Crystal & Space group & Case & Method & Mean bond length d_N–Ge from the defect N to its 3 nearest Ge atoms (64-atom host supercell, 1×1×1 k-mesh) [Å] \\
\hline
diamond-cubic Ge & Fd-3m & In on Ge's site next to N on Ge's site, at the measured lattice, charge 0, C3v symmetry & HSE06 & 2.058 \\